Formula	Case	Functional	Remark	O 1s XPS binding energy shift (initial-state approximation) referenced to the mean of all O sites in the defect-free film [eV]	Initial-state O 1s core-level shift (CLS) from the same atom's binding energy in the pristine structure [eV]
amorphous InGaZnO4 quenched at 3 K/ps	O atom (bonded to 2 In and 1 Zn; 2.99 Å from the defect) at an O vacancy holding one H (charge +1; as H on metal; the missing O was bonded to 1 In, 1 Ga and 2 Zn; nearest metals Ga at 1.9 Å, Zn at 2.1 Å, Zn at 2.5 Å, In at 2.6 Å and Ga at 3.5 Å)	r²SCAN	not checked against measurements; a learned potential made the glass; without the cell's charged background, about 0.2 eV higher per unit of positive charge; with the core hole its sign may differ	-0.35	0.09